{"compound": "Pd4CuAl", "space_group": "Cmmm", "method": "DFT (r2SCAN)", "number of electrons in occupied 4d states per Pd atom": 9.4, "mean energy of the filled palladium 4d states measured from the Fermi level [eV]": -2.84, "number of electrons in occupied 3d states per Cu atom": 9.7, "mean energy of the filled copper 3d states measured from the Fermi level [eV]": -2.43, "number of electrons in occupied 3p states per Al atom": 2.0, "mean energy of the filled aluminum 3p states measured from the Fermi level [eV]": -4.18}
{"compound": "Ba₄LaTi₅O₁₅", "space_group": "C2/m", "method": "r²SCAN+U", "number of electrons in occupied 3d states per Ti atom": 1.9, "mean energy of the filled titanium 3d states measured from the Fermi level [eV]": -5.54, "number of electrons in occupied 2p states per O atom": 5.0, "mean energy of the filled oxygen 2p states measured from the Fermi level [eV]": -4.82}
{"compound": "Nb₄ZnC₂Sb", "space_group": "P6̄m2", "method": "DFT (r2SCAN)", "number of electrons in occupied 5s states per Sb atom": 1.5, "mean energy of the filled antimony 5s states measured from the Fermi level [eV]": -10.41, "number of electrons in occupied 5p states per Sb atom": 3.4, "mean energy of the filled antimony 5p states measured from the Fermi level [eV]": -4.15}
{"compound": "LaWN3", "space_group": "R3m", "method": "DFT (r2SCAN)", "number of electrons in occupied 5d states per La atom": 1.2, "normalized first moment of the occupied La 5d projected density of states about the VBM [eV]": -3.48, "number of electrons in occupied 4f states per La atom": 0.2, "normalized first moment of the occupied La 4f projected density of states about the VBM [eV]": -2.13, "number of electrons in occupied 5d states per W atom": 3.4, "normalized first moment of the occupied W 5d projected density of states about the VBM [eV]": -4.69}
{"compound": "NaU₂Se₆", "space_group": "Immm", "method": "r²SCAN+rVV10", "number of electrons in occupied 6d states per U atom": 2.5, "number of electrons in occupied 5f states per U atom": 2.9, "mean energy of the filled uranium 5f states measured from the Fermi level [eV]": -0.97, "number of electrons in occupied 4p states per Se atom": 4.3, "mean energy of the filled selenium 4p states measured from the Fermi level [eV]": -2.85}
{"compound": "La₇Pt₂Te₂", "space_group": "Imm2", "method": "DFT (r2SCAN)", "number of electrons in occupied 5d states per La atom": 2.2, "mean energy of the filled lanthanum 5d states measured from the Fermi level [eV]": -1.82, "number of electrons in occupied 4f states per La atom": 0.1, "mean energy of the filled lanthanum 4f states measured from the Fermi level [eV]": -1.88, "number of electrons in occupied 5d states per Pt atom": 8.8, "mean energy of the filled platinum 5d states measured from the Fermi level [eV]": -3.49}
{"compound": "NaNdFeWO6", "space_group": "P21", "method": "r²SCAN+U", "number of electrons in occupied 5d states per Nd atom": 1.2, "normalized first moment of the occupied Nd 5d projected density of states about the VBM [eV]": -4.46, "number of electrons in occupied 3d states per Fe atom": 6.1, "normalized first moment of the occupied Fe 3d projected density of states about the VBM [eV]": -3.48, "number of electrons in occupied 5d states per W atom": 3.0, "normalized first moment of the occupied W 5d projected density of states about the VBM [eV]": -6.00}
{"compound": "LaYGa₂", "space_group": "Amm2", "method": "DFT (r2SCAN)", "number of electrons in occupied 4s states per Ga atom": 1.1, "mean energy of the filled gallium 4s states measured from the Fermi level [eV]": -5.99, "number of electrons in occupied 4p states per Ga atom": 2.4, "mean energy of the filled gallium 4p states measured from the Fermi level [eV]": -1.69}
{"compound": "BaZn2In2", "space_group": "P4/nmm", "method": "DFT (r2SCAN)", "number of electrons in occupied 5p states per In atom": 3.0, "mean energy of the filled indium 5p states measured from the Fermi level [eV]": -2.14}
{"compound": "Ba₂LaPuO₆", "space_group": "P2₁/c", "method": "r²SCAN+U", "number of electrons in occupied 6d states per Pu atom": 1.7, "normalized first moment of the occupied Pu 6d projected density of states about the VBM [eV]": -2.83, "number of electrons in occupied 5f states per Pu atom": 4.6, "normalized first moment of the occupied Pu 5f projected density of states about the VBM [eV]": -1.40, "number of electrons in occupied 2p states per O atom": 4.9, "normalized first moment of the occupied O 2p projected density of states about the VBM [eV]": -1.86}
{"compound": "Rb₂N₂Te", "space_group": "C2/c", "method": "r²SCAN+rVV10", "number of electrons in occupied 5p states per Te atom": 5.3, "normalized first moment of the occupied Te 5p projected density of states about the VBM [eV]": -0.25}
{"compound": "MgIn₄", "space_group": "I4/m", "method": "DFT (r2SCAN)", "number of electrons in occupied 5s states per In atom": 1.3, "mean energy of the filled indium 5s states measured from the Fermi level [eV]": -4.77, "number of electrons in occupied 5p states per In atom": 2.0, "mean energy of the filled indium 5p states measured from the Fermi level [eV]": -3.49}
{"compound": "Er₅Rh₄Ge₁₀", "space_group": "P4/mbm", "method": "DFT (r2SCAN)", "number of electrons in occupied 5d states per Er atom": 2.1, "mean energy of the filled erbium 5d states measured from the Fermi level [eV]": -2.93, "number of electrons in occupied 4d states per Rh atom": 8.4, "mean energy of the filled rhodium 4d states measured from the Fermi level [eV]": -3.12, "number of electrons in occupied 4s states per Ge atom": 1.4, "mean energy of the filled germanium 4s states measured from the Fermi level [eV]": -8.89}
{"compound": "Tl₂CeSe₂Cl₂", "space_group": "I4/mmm", "method": "r²SCAN+rVV10", "number of electrons in occupied 6s states per Tl atom": 1.9, "normalized first moment of the occupied Tl 6s projected density of states about the VBM [eV]": -4.23, "number of electrons in occupied 6p states per Tl atom": 0.7, "number of electrons in occupied 5d states per Ce atom": 2.1, "number of electrons in occupied 4f states per Ce atom": 1.0, "normalized first moment of the occupied Ce 4f projected density of states about the VBM [eV]": -1.29}
{"compound": "BaFe₂P₄", "space_group": "I4/mmm", "method": "DFT (r2SCAN)", "number of electrons in occupied 5p states per Ba atom": 6.0, "mean energy of the filled barium 5p states measured from the Fermi level [eV]": -13.28, "number of electrons in occupied 3d states per Fe atom": 7.0, "mean energy of the filled iron 3d states measured from the Fermi level [eV]": -2.31, "number of electrons in occupied 3p states per P atom": 3.7, "mean energy of the filled phosphorus 3p states measured from the Fermi level [eV]": -4.33}
{"compound": "NaBaSc(BO₃)₂", "space_group": "R3̄", "method": "DFT (r2SCAN)", "number of electrons in occupied 5p states per Ba atom": 5.9, "normalized first moment of the occupied Ba 5p projected density of states about the VBM [eV]": -10.56, "number of electrons in occupied 3d states per Sc atom": 1.2, "normalized first moment of the occupied Sc 3d projected density of states about the VBM [eV]": -3.32, "number of electrons in occupied 2p states per B atom": 1.1, "normalized first moment of the occupied B 2p projected density of states about the VBM [eV]": -4.32}
{"compound": "RhNb₃(PO₄)₆", "space_group": "R3", "method": "DFT (r2SCAN)", "number of electrons in occupied 2p states per O atom": 5.0, "normalized first moment of the occupied O 2p projected density of states about the VBM [eV]": -4.42}
{"compound": "TbCoSi", "space_group": "Pnma", "method": "DFT (r2SCAN)", "number of electrons in occupied 5d states per Tb atom": 2.4, "mean energy of the filled terbium 5d states measured from the Fermi level [eV]": -2.54, "number of electrons in occupied 3d states per Co atom": 7.9, "mean energy of the filled cobalt 3d states measured from the Fermi level [eV]": -1.92, "number of electrons in occupied 3p states per Si atom": 3.0, "mean energy of the filled silicon 3p states measured from the Fermi level [eV]": -3.00}
{"compound": "Mg₄HfPd₅", "space_group": "P4/mmm", "method": "DFT (r2SCAN)", "number of electrons in occupied 5d states per Hf atom": 2.9, "mean energy of the filled hafnium 5d states measured from the Fermi level [eV]": -3.05, "number of electrons in occupied 4d states per Pd atom": 9.5, "mean energy of the filled palladium 4d states measured from the Fermi level [eV]": -3.41}
{"compound": "Tl₂SnF₆", "space_group": "P3̄m1", "method": "DFT (r2SCAN)", "number of electrons in occupied 5p states per Sn atom": 0.7, "normalized first moment of the occupied Sn 5p projected density of states about the VBM [eV]": -3.90, "number of electrons in occupied 2p states per F atom": 5.6, "normalized first moment of the occupied F 2p projected density of states about the VBM [eV]": -2.37}
{"compound": "Sr₃Ag₇Ge₄", "space_group": "C2/m", "method": "DFT (r2SCAN)", "number of electrons in occupied 4d states per Ag atom": 9.8, "mean energy of the filled silver 4d states measured from the Fermi level [eV]": -4.90, "number of electrons in occupied 4s states per Ge atom": 1.7, "mean energy of the filled germanium 4s states measured from the Fermi level [eV]": -8.30, "number of electrons in occupied 4p states per Ge atom": 3.6, "mean energy of the filled germanium 4p states measured from the Fermi level [eV]": -2.21}
{"compound": "Ba₃Pb₂Cl₁₀", "space_group": "R3̄m", "method": "r²SCAN+rVV10", "number of electrons in occupied 5p states per Ba atom": 6.0, "normalized first moment of the occupied Ba 5p projected density of states about the VBM [eV]": -10.64, "number of electrons in occupied 6s states per Pb atom": 2.0, "normalized first moment of the occupied Pb 6s projected density of states about the VBM [eV]": -5.67, "number of electrons in occupied 6p states per Pb atom": 1.2, "number of electrons in occupied 3p states per Cl atom": 5.7}
{"compound": "Sc₃Sb₂O₂", "space_group": "C2/m", "method": "DFT (r2SCAN)", "number of electrons in occupied 3d states per Sc atom": 1.5, "mean energy of the filled scandium 3d states measured from the Fermi level [eV]": -3.60, "number of electrons in occupied 5s states per Sb atom": 1.7, "mean energy of the filled antimony 5s states measured from the Fermi level [eV]": -9.06, "number of electrons in occupied 5p states per Sb atom": 3.8, "mean energy of the filled antimony 5p states measured from the Fermi level [eV]": -2.16}
{"compound": "CoCu₂Al₈", "space_group": "C2/m", "method": "DFT (r2SCAN)", "number of electrons in occupied 3d states per Co atom": 8.2, "mean energy of the filled cobalt 3d states measured from the Fermi level [eV]": -2.11, "number of electrons in occupied 3d states per Cu atom": 9.7, "mean energy of the filled copper 3d states measured from the Fermi level [eV]": -4.38, "number of electrons in occupied 3p states per Al atom": 2.2, "mean energy of the filled aluminum 3p states measured from the Fermi level [eV]": -4.38}
{"compound": "Hf₃Pd₂Ga₄", "space_group": "C2/m", "method": "DFT (r2SCAN)", "number of electrons in occupied 4p states per Ga atom": 2.3, "mean energy of the filled gallium 4p states measured from the Fermi level [eV]": -3.40}
{"compound": "ReTeS", "space_group": "F4̄3m", "method": "DFT (r2SCAN)", "number of electrons in occupied 5d states per Re atom": 5.7, "normalized first moment of the occupied Re 5d projected density of states about the VBM [eV]": -4.08, "number of electrons in occupied 5s states per Te atom": 1.8, "normalized first moment of the occupied Te 5s projected density of states about the VBM [eV]": -12.01, "number of electrons in occupied 5p states per Te atom": 4.2, "normalized first moment of the occupied Te 5p projected density of states about the VBM [eV]": -3.64}
{"compound": "Y₃Fe₇B₂", "space_group": "P6₃/mmc", "method": "DFT (r2SCAN)", "number of electrons in occupied 4d states per Y atom": 2.3, "mean energy of the filled yttrium 4d states measured from the Fermi level [eV]": -2.12, "number of electrons in occupied 3d states per Fe atom": 6.7, "mean energy of the filled iron 3d states measured from the Fermi level [eV]": -2.50, "number of electrons in occupied 2p states per B atom": 2.8, "mean energy of the filled boron 2p states measured from the Fermi level [eV]": -3.73}
{"compound": "Ni₂NbBO₆", "space_group": "Pnma", "method": "r²SCAN+U", "number of electrons in occupied 2p states per O atom": 5.0, "normalized first moment of the occupied O 2p projected density of states about the VBM [eV]": -3.30}
{"compound": "Fr₄CdBi₂", "space_group": "R3̄m", "method": "r²SCAN+rVV10", "number of electrons in occupied 4d states per Cd atom": 10, "normalized first moment of the occupied Cd 4d projected density of states about the VBM [eV]": -8.74, "number of electrons in occupied 6s states per Bi atom": 1.9, "normalized first moment of the occupied Bi 6s projected density of states about the VBM [eV]": -9.69, "number of electrons in occupied 6p states per Bi atom": 4.5, "normalized first moment of the occupied Bi 6p projected density of states about the VBM [eV]": -0.73}
{"compound": "ordered Rb₀.₇₅Na₀.₂₅Pb", "space_group": "Cmcm", "method": "DFT (r2SCAN)", "number of electrons in occupied 4p states per Rb atom": 6.0, "normalized first moment of the occupied Rb 4p projected density of states about the VBM [eV]": -12.94, "number of electrons in occupied 6s states per Pb atom": 1.7, "normalized first moment of the occupied Pb 6s projected density of states about the VBM [eV]": -8.03, "number of electrons in occupied 6p states per Pb atom": 2.9, "normalized first moment of the occupied Pb 6p projected density of states about the VBM [eV]": -1.46}
{"compound": "MnNi₁₄Sb", "space_group": "P4/mmm", "method": "DFT (r2SCAN)", "number of electrons in occupied 5p states per Sb atom": 3.7, "mean energy of the filled antimony 5p states measured from the Fermi level [eV]": -5.63}
{"compound": "Sr2PdCmO6", "space_group": "P21/c", "method": "DFT (r2SCAN)", "number of electrons in occupied 2p states per O atom": 4.9, "mean energy of the filled oxygen 2p states measured from the Fermi level [eV]": -2.68}